Computed values

HISS predicts that interstitial hydrogen near the interface between GeO2 and Ge(001) (0.1 Å into the Ge from interface 2, bonded to 1 O at charge +1, bonded to 1 O at charge -1) (remark: one site in one model; shallow levels aren't counted; the H stays a proton, with its electrons on the stack's own atoms) has a stable charge state q for E_F = E_V (Ge) of 1 e and a stable defect charge at the n-type limit of the Ge gap (E_F = E_CBM) of -1 e.